[r2SCAN meta-GGA] (111)-oriented L12-ordered Pd3Ni surface (remark: on (111), O next to Ni, H to Ni and Pd): r2SCAN activation energy for H2O dissociation from the gas phase = 0.37 eV, activation barrier E_a for H2O(ads) dissociation calculated with the r2SCAN functional = 0.93 eV, E_TS(H2O dissociation, r²SCAN) = 0.373 eV
[r2SCAN meta-GGA] ZrPtZn in Cmcm, (001) surface (remark: on (001), with the saddle 0.62 eV below the gas): r2SCAN activation energy for H2O dissociation from the gas phase = 0.00 eV
[r2SCAN meta-GGA] (0001)-oriented La5Sb3 surface in P63/mcm, hexagonal (remark: on the LaSb side of (0001), with the saddle 0.64 eV below the gas): r2SCAN activation energy for H2O dissociation from the gas phase = 0.00 eV
[r2SCAN meta-GGA] MgCo in Fd-3m, (111) surface (remark: on (111), with the saddle 0.40 eV below the gas): r2SCAN activation energy for H2O dissociation from the gas phase = 0.00 eV
[r2SCAN meta-GGA] (101)-oriented Ti2Ge surface in I4/mcm, tetragonal (remark: on (101), with the saddle 0.92 eV below the gas): r2SCAN activation energy for H2O dissociation from the gas phase = 0.00 eV
[r2SCAN meta-GGA] (001)-oriented V2Sb surface in P4/nmm, tetragonal (remark: on (001), next to Sb): r2SCAN activation energy for H2O dissociation from the gas phase = 1.86 eV, activation barrier E_a for H2O(ads) dissociation calculated with the r2SCAN functional = 1.96 eV, E_TS(H2O dissociation, r²SCAN) = 1.856 eV, r²SCAN co-adsorption energy of adjacent H2O fragments = 1.38 eV
[r2SCAN meta-GGA] (111)-oriented AuCu4Er surface in F-43m, cubic (remark: on the Er side of (111), with the saddle 0.69 eV below the gas): r2SCAN activation energy for H2O dissociation from the gas phase = 0.00 eV